First-principles data

Formula; Symmetry; Functional; Excess enthalpy over a mechanical mixture of I41/a BaMoO4 and I41/a CaMoO4 [meV/atom]
ordered Ba0.5Ca0.5MoO4; I-4; PBEsol+U; 31.64